Computed values

## Pb5Bi2O4F8 (P-1)
r²SCAN+rVV10 results
remark: without LO-TO splitting
highest phonon wavenumber at q = 0 (without LO–TO splitting): 588 cm^-1

## BaH2S2 (Cmc21, orthorhombic)
r²SCAN+rVV10 results
remark: without LO-TO splitting
highest phonon wavenumber at q = 0 (without LO–TO splitting): 2645 cm^-1

## CsNbWO6 (Cc, monoclinic)
DFT (r2SCAN) results
remark: without LO-TO splitting
highest phonon wavenumber at q = 0 (without LO–TO splitting): 963 cm^-1

## NaIF4 (I4/mcm, tetragonal)
DFT (r2SCAN) results
remark: without LO-TO splitting
highest phonon wavenumber at q = 0 (without LO–TO splitting): 501 cm^-1

## HgMo3Te2Se4 (P-6m2)
r²SCAN+rVV10 results
remark: without LO-TO splitting
highest phonon wavenumber at q = 0 (without LO–TO splitting): 347 cm^-1

## Li2SnSe3 (Cc, monoclinic)
r²SCAN+rVV10 results
remark: without LO-TO splitting
highest phonon wavenumber at q = 0 (without LO–TO splitting): 391 cm^-1

## Na2LiAlF6 (P21/c)
DFT (r2SCAN) results
remark: without LO-TO splitting
highest phonon wavenumber at q = 0 (without LO–TO splitting): 642 cm^-1

## pyrochlore scandium pyrosilicate
DFT (r2SCAN) results
remark: without LO-TO splitting
highest phonon wavenumber at q = 0 (without LO–TO splitting): 879 cm^-1

## Mg(N3)2 (Pnnm)
DFT (r2SCAN) results
remark: without LO-TO splitting
highest phonon wavenumber at q = 0 (without LO–TO splitting): 2316 cm^-1

## Sc2Ge2O7 (scandium digermanate) (I-42d, tetragonal)
DFT (r2SCAN) results
remark: without LO-TO splitting
highest phonon wavenumber at q = 0 (without LO–TO splitting): 841 cm^-1

## Be2VO3F3 (C2, monoclinic)
DFT (r2SCAN) results
remark: without LO-TO splitting
highest phonon wavenumber at q = 0 (without LO–TO splitting): 1052 cm^-1

## OsSbS (P21/c)
DFT (r2SCAN) results
remark: without LO-TO splitting
highest phonon wavenumber at q = 0 (without LO–TO splitting): 430 cm^-1